| crystal | symmetry | system | functional | remark | result |
|---|---|---|---|---|---|
| ferroelectric LN | R3c | titanium incorporated on the lithium sublattice (Ti(Li)) | HSE06 | this method missed its lab check | highest stable charge 3 e; lowest stable charge 0.00 e |
| sinoite (disilicon dinitride oxide) | - | boron in an interstitial position (B(i)) | HSE06 | a lower state may be missing; this method missed its lab check | highest stable charge 3 e |
| B-tantalum(V) oxide | - | platinum in an interstitial position (Pt(i)) | HSE06 | a lower state may be missing; a further charge may be stable; a charge may not be stable; the carriers may be the host's own; this method missed its lab check | highest stable charge 6 e |
| zinc-blende AlAs | F-43m | Sn on Al's site | DD-RSH-CAM | a lower state may be missing; a further charge may be stable; this method missed its lab check | highest stable charge 1 e |
| gallium(III) nitride | - | silicon in an interstitial position (Si(i)) | HSE06 | a further charge may be stable; a lower state may be missing; this method missed its lab check | highest stable charge 4 e; lowest stable charge 0.00 e |
| rhombohedral YOF | R-3m | C on F's site | HSE06 | a further charge may be stable | highest stable charge 5 e; lowest stable charge -3 e |
| calcium difluoride | Fm-3m | hydrogen in an interstitial position (H(i)) | DD-RSH-CAM | this method missed its lab check | highest stable charge 1 e; lowest stable charge -1 e |
| zirconium oxide | P4_2/nmc | chromium in an interstitial position (Cr(i)) | DD-RSH-CAM | a lower state may be missing; a further charge may be stable; this method missed its lab check | highest stable charge 5 e; lowest stable charge 0.00 e |
| indium(III) phosphide | - | iron in an interstitial position (Fe(i)) | r²SCAN+rVV10 with HSE06 band edges | a lower state may be missing; a further charge may be stable | highest stable charge 2 e; lowest stable charge 0.00 e |
| wurtzite CdSe | P63mc | interstitial Co | HSE06 | a lower state may be missing; a further charge may be stable; this method missed its lab check | highest stable charge 2 e; lowest stable charge 0.00 e |
| zinc-blende CdS | F-43m | H on S's site | HSE06 | this method missed its lab check | highest stable charge 1 e; lowest stable charge 0.00 e |
| aluminium nitride | - | sulfur incorporated on the nitrogen sublattice (S(N)) | r²SCAN with HSE06 band edges | a further charge may be stable; this method missed its lab check | highest stable charge 1 e; lowest stable charge 0.00 e |